r2SCAN+D3(BJ)-ATM predicts that C3H9ISn (space group P2_1/m) has a volume of 13.7 Å³ per atom. WC gives CoPt2Pd (space group P4/mmm) a volume of 14.0 Å³ per atom.